Calculated properties

clean NiAl(110), surface Ni atom (bonded to 6 Al and 4 Ni, and to Br of the adsorbate; 0.2 Å below the adsorbate-free surface's top heavy atom; one of 2 alike) beside adsorbed atomic Br, coverage = 1.08/nm2 by r²SCAN+rVV10 -> shortest Ni–Al bond 2.39 Å, maximum Ni–Al bond length 2.59 Å, shortest Ni–Ni bond 2.78 Å, upper end of the Ni–Ni bond-length range 2.88 Å, bond length between surface Ni and adsorbate Br 2.55 Å